First-principles data

r2SCAN+rVV10 run on C11H15Cl2NO2 (P21) finished: Bader volume averaged over C sites = 9.4 Å3, Bader volume averaged over H sites = 5.5 Å3, Bader volume averaged over O sites = 18.5 Å3, Bader volume averaged over N sites = 12.2 Å3, Bader volume averaged over Cl sites = 32.0 Å3
r2SCAN run on Ni3BaP3 (Pm-3n) finished: 450 nm reflectance = 57 %, 550 nm reflectance = 65 %, 633 nm reflectance = 73 %, 650 nm reflectance = 74 %